{"compound": "ordered Zn0.2Hg0.8Te", "space_group": "R3m", "method": "DFT (LDA)", "remark": "doubtful: it includes the strain energy of another functional's geometry", "energy of formation [eV/atom]": -0.13}